Calculated properties

PBEsol run on low-cristobalite SiO₂(101) (single-silanol coverage: 4.9 nm⁻²), band of the symmetric Mo-Cl stretch of Cl bonded to Mo (one mode per cell) at the reacting site after the step O-MoCl4* + N2H4 → O-MoCl3(NHNH2)* + HCl (earlier: MoCl5 binds at O-H and loses Cl as HCl), cell area 1.6 nm² (remark: not checked against measurements; the product may have lower forms; less sure, as it couples to atoms that were held) finished: infrared intensity (per cell, field normal to the surface) = 19 km/mol
r2SCAN+rVV10 run on bare Ru(0001) surface, band of the C-H stretch of CH3 bonded to N (the highest in wavenumber of 5 such; one mode per cell) at the reacting site after the step Hf(NMe2)4 → Hf(NMe2)3* + NMe2*, cell area 1.0 nm² (remark: not checked against measurements; the product may have lower forms) finished: infrared intensity (per cell, field normal to the surface) = 1.3 km/mol
PBEsol run on (0001)-oriented β-Si₃N₄ with 6.0 NH₂ and 6.0 NH surface species per nm², band of the antisymmetric Si-N stretch of N bonded to Hf and two Si (one mode per cell) at the reacting site after the step N-H* + HfBr4 → N-HfBr3* + HBr, cell area 1.5 nm² (remark: not checked against measurements; the product may have lower forms) finished: infrared intensity (per cell, field normal to the surface) = 35 km/mol
PBEsol run on hydroxylated (1̄11) face of monoclinic-phase HfO₂ with singly coordinated OH at 2.3 nm⁻² and bridging OH at 2.3 nm⁻², band of the rock of CH2 bonded to C and Si (mixed with the rock of CH3 bonded to C; rock of CH2 bonded to two C; the higher in wavenumber of 2 such; one mode per cell) at the reacting site after the step O-H* + Si(nPr)Cl3 → O-Si(nPr)Cl2* + HCl, cell area 1.3 nm² (remark: not checked against measurements; the product may have lower forms; rough, from few k-points) finished: infrared intensity (per cell, summed over both in-plane directions) = 11 km/mol
rev-vdW-DF2 run on otherwise H-passivated (110) surface of Ge, band of the bend of GeH bonded to three Ge (4 modes per cell) beside the reacting site before the step Si2H6(g) → Si2H5* + H* (at two bonded surface atoms (bare Ge and bare Ge)), cell area 1.4 nm² (remark: not checked against measurements) finished: infrared intensity (per cell, field normal to the surface) = 2.6 km/mol
PBEsol run on amorphous InGaZnO₄ with a surface OH density of 6.9 nm⁻², band of the rock of CH3 bonded to C (mixed with the rock of CH2 bonded to C and N; the higher in wavenumber of 2 such; one mode per cell) at the reacting site before the step O-SiH2(NEt2)* + H2O → O-SiH2(OH)* + HNEt2 (earlier: SiH2(NEt2)2 binds at O-H and loses NEt2 as HNEt2), cell area 1.2 nm² (remark: not checked against measurements; one small patch, and a learned potential made the glass) finished: infrared intensity (per cell, field normal to the surface) = 1.0 km/mol
PBEsol run on otherwise H-covered Si(001)-2×1 whose top layer is Ge, band of the antisymmetric Ge-Si stretch of SiH2 bonded to two Ge (one mode per cell) at the reacting site before the step SiH2* → Si* + H2(g) (bridging the two atoms of one dimer (Ge and Ge)), cell area 2.4 nm² (remark: not checked against measurements; less sure, as it couples to atoms that were held; rough, from few k-points) finished: infrared intensity (per cell, summed over both in-plane directions) = 0.1 km/mol
PBEsol run on bare Rh(111) surface, band of the symmetric Rh-O stretch of O bonded to three Rh (one mode per cell) at the reacting site after the step OMe* → O* + CH3* (earlier: OMe is adsorbed alone), cell area 1.0 nm² (remark: not checked against measurements; the product may have lower forms) finished: infrared intensity (per cell, field normal to the surface) = 4.2 km/mol
PBEsol run on hydroxylated α-Al₂O₃(0001) with a bridging OH density of 15.3 nm⁻², band of the bend of OH bonded to two Al (the 3rd highest in wavenumber of 3 such; one mode per cell) at the reacting site before the step O-H* + HfBr4 → O-HfBr3* + HBr, cell area 1.4 nm² (remark: not checked against measurements; less sure, as it couples to atoms that were held) finished: infrared intensity (per cell, field normal to the surface) = 4.5 km/mol
rev-vdW-DF2 run on bare W(110), band of the skeletal bend at N bonded to two C and two W (mixed with the antisymmetric W-N stretch of N bonded to two C and two W; the 2nd highest in wavenumber of 3 such; one mode per cell) at the reacting site after the step SiMe3(NMe2) → SiMe3* + NMe2*, 1.1 nm² cell (remark: not checked against measurements; the product may have lower forms) finished: infrared intensity (per cell, field normal to the surface) = 0.0 km/mol
r2SCAN+rVV10 run on (101̄0) face of AlN whose topmost Al atoms each carry one OH and whose topmost N atoms each carry one H, band of the bend of OH bonded to Al (mixed with the Al-O stretch of OH bonded to Al; 3 modes per cell) at the reacting site before the step O-H* + Hf(NMe2)4 → O-Hf(NMe2)3* + HNMe2, cell area 0.9 nm² (remark: not checked against measurements) finished: infrared intensity (per cell, field normal to the surface) = 23 km/mol